First-principles data

Sb substituting for S in TaMoSSe3 (P3m1) (1 in 4) was studied in PBE+D3(BJ), where its density of states within about 0.4 eV of the Fermi level equals 0.380 states/eV per atom.

Zn replacing Ga (Zn_Ga) in In₂GaAs₂Sb (P3m1, No. 156) (1/4 substitution) was studied in GGA-PBEsol, where its lattice constant a equals 4.262 Å, its lattice constant c equals 10.71 Å, its mean distance from the doped site to its 4 nearest neighbours equals 2.506 Å and its change in volume per atom equals -1.080 %.

Within GGA-PBEsol, Ta replacing Mo (Ta_Mo) in ordered W₀.₆Mo₀.₄ (I4/mmm, No. 139) (1/10 substitution) is found to have a density of states within about 0.4 eV of the Fermi level of 0.487 states/eV per atom.

Within HSE, the (110) surface of PbSn4Te5 (I4/mmm) (12.9 Å film) is found to have a calculated smallest direct gap of 0.964 eV.

CsRbBrI (I4/mmm) was studied in PET-OMat-S (machine-learned potential), where its bulk modulus equals 11 GPa.

LuScPCl (R3m, No. 160) was studied in WC (remark: doubtful: it includes the strain energy of another functional's geometry), where its formation energy equals -1.52 eV per atom.

Within r²SCAN, the (10-10) surface of RuCu2Al6 (P-3m1) (10.6 Å film) is found to have a density of states within about 0.2 eV of the Fermi level of 0.450 states/eV per atom.

Within SCAN, the (001) facet of GaAl₂ (I4/mmm, No. 139) (d_slab = 11.7 Å) (remark: doubtful: it includes the strain energy of another functional's geometry) is found to have a surface energy of 1.10 J/m².

Within GGA-PBE, CrWN2 (Pmm2) (remark: doubtful) is found to have a density of states within about 0.4 eV of the Fermi level of 0.665 states/eV per atom.

A neutral O interstitial in SiGe3N4O2 (P1) (30-atom cell) was studied in GGA-PBEsol, where its calculated widest gap near the Fermi level equals 3.053 eV and its calculated gap between filled and empty levels equals 3.053 eV.

The (010) facet of PtPd₂Ni₃Si₃ (Amm2, No. 38) (d_slab = 15.9 Å) was studied in r²SCAN, where its density of states within about 0.2 eV of the Fermi level equals 0.283 states/eV per atom.

The (001) facet of C54 TiSi₂ (Fddd, No. 70) (d_slab = 8.5 Å) was studied in GGA-PBE (remark: doubtful: it includes the strain energy of another functional's geometry), where its surface energy equals 1.89 J/m².

Within MACE-MPA-0 (machine-learned potential), a neutral vacancy on the In sublattice (V_In) in Pt₆InSb (P4/mmm, No. 123) (32-atom host supercell, chemical potentials taken from the elemental phases) is found to have a formation energy of 2.31 eV.

TaW (Cmmm, No. 65) was studied in GGA-PBE, where its volume equals 17.0 Å³ per atom.

ordered Sc₀.₅Ga₀.₅N (Pmc2₁, No. 26) was studied in GGA-PBEsol, where its formation energy equals -1.16 eV per atom.

Within GGA-PBEsol, the (10-10) surface of WCu5 (P6322) (11.6 Å film) is found to have a mean distance to the nearest neighbour of 2.494 Å, a distance between the film's outermost nuclei of 10.25 Å and a shortest distance between two atoms of 2.448 Å.